With DFT-PBE, we obtain for Pt2Ir2GeSi3 [Pm, monoclinic] a theoretical band gap of 0.00 eV.
With GLLB-SC, we obtain for AlGa2P3 [P3m1, trigonal] a theoretical band gap of 2.64 eV.